Computed values

| Compound | Space group | Case | Functional | Formation energy [eV per atom] | measured |
|---|---|---|---|---|---|
| orthorhombic ReB | Cmcm | - | DFT-PBE | -0.08 | - |
| hexagonal YCl2F | P6_3/mmc | - | rev-vdW-DF2 | -3.08 | - |
| tetragonal VAgF4 | I4_1md | - | r2SCAN+rVV10 | -2.52 | - |
| tetragonal Al4CoScSi | P4/mmm | - | DFT-r2SCAN | -0.43 | - |
| rhombohedral copper iron diselenide | R3m | - | DFT-r2SCAN | -0.30 | - |
| cubic Ga6Zn7U4 | Im-3m | - | DFT-PBE | -0.06 | - |
| Ba6Zn5Al2Si7 | P3m1 | - | DFT-r2SCAN | -0.40 | - |
| CmB6 | Pm-3m | - | DFT-r2SCAN | -0.48 | - |
| cubic AlBaRbF6 | F-43m | - | DFT-HSE06 | -3.69 | - |
| Ta5Ge3C | P63/mcm | - | DFT-r2SCAN | -0.47 | - |
| rhombohedral Ni3La2O9 | R-3m | - | r2SCAN+U | -1.75 | - |
| monoclinic Zr2IBr3 | Pm | - | r2SCAN+rVV10 | -1.36 | - |
| trigonal Bi2EuSrLi2 | P-3m1 | - | DFT-r2SCAN | -0.97 | - |
| pyrochlore RuPbO3 | - | spin-restricted | r2SCAN+rVV10 | -1.18 | - |
| Na8Ag2Hg2S7 | Fmm2 | - | DFT-r2SCAN | -0.77 | - |
| orthorhombic TaNSe | Pmmn | - | r2SCAN+rVV10 | -1.09 | - |
| Ba4Ti2O7 | C2/m | - | DFT-r2SCAN | -3.05 | - |
| rhombohedral FeMnO2 | R-3m | - | DFT-r2SCAN | -1.53 | - |
| monoclinic MoVCaO6 | Cm | - | DFT-r2SCAN | -2.62 | - |
| rhombohedral H4Si6CO12 | R-3m | - | DFT-r2SCAN | -2.40 | - |
| rhombohedral Zr3Te4S | R-3m | - | r2SCAN+rVV10 | -1.24 | - |
| tetragonal Ru4SrCsAs4 | P4/mmm | - | r2SCAN+rVV10 | -0.63 | - |
| monoclinic LaTlF6 | C2 | - | DFT-r2SCAN | -3.23 | - |
| rhombohedral tricalcium divanadate | R-3m | - | DFT-r2SCAN | -3.04 | Ca3V2O8 (R3c): formation enthalpy = -3782.5 kJ/mol (298 K) |